potassium strontium chromium oxide K2SrCr2O8 [R-3m, no. 166], neutral O vacancy (VO) (2-fold site), simulation box of 52 atoms by PBEsol (remark: doubtful: the cell's symmetry or starting geometry may have kept it from a lower structure) => calculated width of the largest electronic gap close to EF 1.483 eV, calculated energy separation between the highest filled and lowest empty states 0.000 eV
magnesium ruthenium hydride Mg2RuH4 [Cmcm, no. 63], Mn replacing Ru (MnRu), on 1 of 8 sublattice sites by PET-OMat-S (machine-learned potential) => substitution energy E_sub 1.3 eV
wurtzite MgS(11-20) surface, 18.1-Å-thick slab by r2SCAN+D4 => VBM depth below vacuum 6.8 eV
H12Li3NaO24Si8 [P1, no. 1] by HSE06 (remark: doubtful: it includes the strain energy of another functional's geometry) => alloy formation enthalpy from the Fdd2 parent compounds NaH3Si2O6 and LiH3Si2O6 0.221 meV per atom